{"compound": "Co2As", "space_group": "Pnma", "measured": "Co2As (phase not stated): density = 8.28 g/cm³", "method": "DFT (r2SCAN)", "ρ [g/cm^3]": 8.81, "energy above the lowest-energy combination of other phases [meV per atom]": 126, "cohesive energy of the solid [eV/atom]": 4.12, "density of states at the Fermi energy [per eV per atom]": 0.32}